{"compound": "Al(001)/w-Al0.67Sc0.33N(0001)/Al(001) capacitor in short circuit", "system": "8 cation planes thick, ordered alloy with zigzag chains of the rarer cation, fcc Al strained to fit the film, abrupt single-domain model, at the interface that the polarization points away from", "method": "r2SCAN+rVV10", "remark": "not checked against measurements; an electrode reconstructed", "areal density of contacts from the film's N to the electrode's Al [per nm²]": 10.9, "shortest length of contacts from the film's N to the electrode's Al [Å]": 1.88, "mean length of contacts from the film's N to the electrode's Al [Å]": 1.93, "areal density of contacts from the film's Al to the electrode's Al [per nm²]": 3.6, "shortest length of contacts from the film's Al to the electrode's Al [Å]": 2.81, "mean length of contacts from the film's Al to the electrode's Al [Å]": 2.84}